a-HfO2 carrying 6.7 OH nm⁻², 0.8 nm⁻² of which were then replaced by Cl, recoil ejection of HfCl from the surface, HfCl recoiling as a unit along the outward normal, bound to the surface by 6 Hf–O bonds, its Hf initially 2.19 Å below the uppermost atom, 1.19 nm² supercell at 0 K; r2SCAN molecular dynamics (remark: not checked against measurements; it probably comes clear as an ion, and the cost of making it neutral is counted; may be off, as the trajectory didn't conserve energy well; it passes close to another atom; a learned potential made the glass; the threshold for a recoil of one of its atoms alone could be quite different); threshold energy for recoil ejection of Hf in the form of HfCl(OH)4 14.7 eV